With HSE06 on r2SCAN geometries, we obtain for the F-43m GaAs host with germanium incorporated at 3.12% of the arsenic lattice positions (6.9×10²⁰ cm⁻³) (neutral dopants on a regular lattice, r2SCAN cell of the dopant-free crystal, SOC off) (remark: this method missed its lab check) a rise of the absorption edge of 0.358 eV, an optical effective mass of the holes of 0.396 m_e and a unscreened plasma energy of 1.55 eV.
With LAK on r2SCAN geometries, we obtain for arsenic-doped germanium (Fd-3m) with a substitutional dopant concentration of 6.8×10²⁰ cm⁻³ (1.56 at.%) (neutral dopants in a periodic supercell, undoped r2SCAN lattice parameters, without SOC, CBM taken at L) (remark: the same calculation in HSE06 missed its lab check; the sampled k-points may miss some valleys) a rise of the absorption edge (undoped host with as many electrons in jellium) of 0.363 eV, an optical effective mass (undoped host with as many electrons in jellium) of 0.180 m_e and a unscreened plasma energy (undoped host with as many electrons in jellium) of 2.29 eV.